First-principles data

[LAK on r²SCAN geometries] amorphous InGaZnO4 quenched at 3 K/ps, Ga atom (bonded to 5 O; 2.45 Å from the defect) at interstitial H (charge -1; as a hydroxyl; nearest metals In at 2.3 Å, Ga at 2.5 Å, In at 2.5 Å, Ga at 2.8 Å and Zn at 3.0 Å) (remark: such values missed their lab check; a learned potential made the glass; metals trap two of the electrons, and in HSE06 such forms are almost never as stable as charge +1): NQCC C_Q for Ga-71 = 21.0 MHz
[DFT (PBEsol)] cubic Cu in Fm-3m, open step along [11-2] on the (111) surface, unreconstructed, one layer high, from the vicinal (354) surface with terraces 10.1 Å wide (remark: the same calculation in r2SCAN+rVV10 missed its lab check): step energy per repeat unit along the edge = 614 meV, ledge energy per unit length = 140.6 meV/Å
[ωB97M-V//ωB97X-D3(BJ)] RhBr2⁻ formation by gas-phase elimination of atomic O from RhOBr2⁻ (remark: not checked against measurements; unsure, as CCSD(T) disagrees): dissociation energy at 0 K = 3.34 eV
[rev-vdW-DF2//r²SCAN+rVV10] bare Mo(110) slab, reaction MoCl5 → MoCl4* + Cl* at a full inhibitor layer of HCOOH (bound by HCOOH → CHO2* + ½ H2; 7.2 per nm²), 1.54 nm² cell (remark: not checked against measurements; the adsorbed precursor is ionized, so this holds only at about one per cell; the inhibitors move aside, over an unknown barrier): ΔE‡ (from the adsorbed state) = 2.22 eV